DFT results

Q: What does DFT (PBEsol) give for a 2D sheet of ScTeCl (uniaxial Δa/a_0 = +2% at fixed transverse dimensions, with a the shortest lattice vector)?
A: The harmonic mean of the directional hole effective masses is 1.518 mₑ, the ΔE vs. the undeformed cell is 0.504 meV/atom and the σ_2D (uniaxial, tensile positive) is 0.251 N/m.

Q: What does DFT (PBE) give for tetragonal CaLiSi in P4/nmm?
A: The DOS within ~0.2 eV of E_F is 0.492 states/eV per atom.